With rev-vdW-DF2, we obtain for W₄Se₇S in Cm a directionally averaged hole effective mass (harmonic mean) of 0.882 m_e and a ΔE_mix vs. P63/mmc WSe₂ and P63/mmc WS₂ of 2.385 meV/atom.